Formula  Space group  Method  Result
Mg6SnO8  No. 225  r2SCAN  bulk modulus 139 GPa
Ir13Ga12Si16  Pm-3m  r2SCAN  energy of formation -0.55 eV per atom
CsHfV12Sn7Sb7  No. 187  r2SCAN+rVV10  largest atomic moment 1.00 μB; magnetisation 0.00 T; size of the spin polarisation at Fermi level 0.00 %; lead of parallel spins over the best other order -14 meV per magnetic atom
Y3TaO7  No. 20  r2SCANh  theoretical least direct gap 5.24 eV; theoretical band gap with spin-orbit coupling 4.92 eV; density 6.39 g/cm³; energy above competing phases -14 meV/atom